DFT results

Q: What does HSE06 hybrid DFT give for orthorhombic GeSi₂N₂ (Cmc2₁)?
A: The calculated energy gap is 1.82 eV.

Q: What does r2SCAN meta-GGA give for monoclinic Ba₄Ca₂YAgHf₈O₂₄ (Pm)?
A: The ΔH_f is -3.50 eV/atom.

Q: What does r²SCAN+rVV10 give for rhombohedral CsKAs (R3̄m)?
A: The G is 8 GPa and the elastic modulus is 21 GPa.

Task: estimate the r²SCAN+rVV10 result for the (010) face of orthorhombic WTe₅ (Cmcm).
Answer: work function 4.39 eV